Simulation summary

a single Bi adatom on monolayer MoSe2; rev-vdW-DF2 (remark: the same calculation in r2SCAN+rVV10 missed its lab check on barriers; a closer site of lower spin may have been missed); hopping diffusion barrier in the easiest direction 0.041 eV
cleavage of the In–P bond by aqueous OH⁻ in the In(OH)₂(H₂O)-PH₂ cluster model of InP, 2 further explicit waters, etchant at 1 mol/L, hydrolysis; r²SCAN-D4/SMD//B3LYP-D4 (remark: this method missed its lab check; includes the metal's uptake of water; the metal may hold too few waters); Gibbs energy of the reactant complex relative to the separated reactants (25 °C) -48.8 kJ/mol; Gibbs energy of the first transition state relative to the separated reactants (In-P breaks, 25 °C) 51.7 kJ/mol; Gibbs energy of the intermediate relative to the separated reactants (with the bond broken and no new group other than water on the metal, 25 °C) 40.8 kJ/mol; Gibbs energy of the second transition state relative to the separated reactants (H transfer, 25 °C) 39.2 kJ/mol; Gibbs energy of the product complex relative to the separated reactants (25 °C) -7.8 kJ/mol